Simulation summary

HSE06 on r2SCAN geometries predicts that an O atom (bonded to 2 In, 1 Ga and 1 Zn at 1.85 to 2.48 Å) in amorphous InGaZnO4 of low density (4.75 g/cm³) (defect-free, quenched sample 6) (remark: such values missed their lab check; a learned potential made the glass) has a C_Q(¹⁷O) of 3.22 MHz.